First-principles data

[PBE0@PBE] Ga2SeS (R3m, No. 160), 2D sheet, 3 layers (remark: doubtful): VBM depth below vacuum = 5.84 eV
[PBE+D3(BJ)] V2PAsS6 (Cm, No. 8), 2D sheet, 2 layers: cleavage energy E_cl = 0.41 J m-2
[r²SCAN] SrZrIn6 (P4/mmm), Al substituting for In (next to 8 In, 2 Sr and 2 Zr), 4.17% Al: lattice parameter a = 4.610 angstrom, length of lattice vector c = 9.303 angstrom, avg. dopant–NN distance (12 neighbors) = 3.225 angstrom, atomic volume change ΔΩ/Ω_0 = -0.926 %
[MACE-MPA-0 (machine-learned potential)] FeCo2Ni (P4/mmm, No. 123): elastic constant C44 = 118.2 GPa, ν (Hill average) = 0.303